| Compound | Space group | System | Theory | ΔH_f [eV per atom] | lab value |
|---|---|---|---|---|---|
| Mg1 Rh2 Si1 | Fm-3m, cubic | - | r²SCAN | -0.8 | - |
| Pb2TeS | R-3m | - | r²SCAN+rVV10 | -0.6 | - |
| Ho1 Pt2 Si2 | P4/nmm, tetragonal | - | r²SCAN | -1.2 | - |
| B4 Mo1 Y1 | Pbam, orthorhombic | - | r²SCAN+rVV10 | -0.7 | - |
| Rb2 Sb2 Si1 | Ibam, orthorhombic | - | r²SCAN | -0.4 | - |
| LaOsGe3 | I4mm | - | r²SCAN | -0.6 | - |
| As1 S1 Zr1 | P4/nmm, tetragonal | - | r²SCAN+rVV10 | -1.3 | - |
| Co1 Si1 Ta1 | Pnma, orthorhombic | - | r²SCAN | -0.7 | - |
| Pt1 Si5 Sn18 Zr30 | R-3m, rhombohedral | - | r²SCAN | -0.8 | - |
| Fe14 Ge1 V1 | Cmmm, orthorhombic | - | r²SCAN | -0.1 | - |
| GaVF6 | R-3 | - | r²SCAN+rVV10 | -3.1 | - |
| Bi1 Fe1 Se5 Sr2 | Pnma, orthorhombic | - | r²SCAN+rVV10 | -1.3 | - |
| zinc-blende BeSe | - | - | r²SCAN+rVV10 | -0.9 | - |
| CaBeS2 | I-42d | - | HSE06 | -1.6 | - |
| Hf1 Mg2 Sc2 | P63/mmc, hexagonal | - | r²SCAN | 0.0 | - |
| Cr8 F48 Ga1 Ti7 | I4/mmm, tetragonal | - | r²SCAN+U | -3.2 | - |
| Ag1 In2 Na3 | Fd-3m, cubic | - | r²SCAN | -0.2 | - |
| titanite-type CaTiGeO5 | P21/c, monoclinic | - | HSE06 | -2.7 | - |
| InAlO2 | R-3m | - | r²SCAN+rVV10 | -2.4 | - |
| cinnabar-type HgO | - | - | r²SCAN+rVV10 | -0.4 | formation enthalpy -89.54 kJ/mol (red hexagonal) |
| hexagonal perovskite Ba5Nb4O15 | - | without spin polarization | r²SCAN | -3.2 | - |
| Ca5 F22 Zr3 | P21212, orthorhombic | - | r²SCAN | -4.2 | - |
| Ge2 Se6 Si1 | Ibam, orthorhombic | - | r²SCAN+rVV10 | -0.3 | - |
| perovskite-type LaRh3B | - | - | r²SCAN | -0.7 | - |